[r²SCAN] hydrogen interstitial close to the amorphous La2O3/amorphous SiO2 interface, z = 3.0 Å into a-La2O3 (z = 0 at interface 2), bonding neighbors: q = +1, 1 La + 1 O, and q = -1, 3 La (remark: one site in one model; a metastable level in HSE06; the H stays a proton, with its electrons on the stack's own atoms; not converged with the cell's size; its depth differs with its charge; the same calculation in HSE06 missed its lab check): transition level above valence band of amorphous La2O3 (0/-1) = 0.70 eV
[r²SCAN] oxygen vacancy near the a-La2O3/a-HfO2 interface, a-HfO2 side, 5.4 Å from interface 1, site with 3 Hf nearest neighbors (remark: one site in one model; a metastable level in HSE06; the glass itself may hold the carrier; not converged with the cell's size; a lower structure may be missing; the same calculation in HSE06 missed its lab check): transition level above valence band of amorphous La2O3 (+2/+1) = 3.44 eV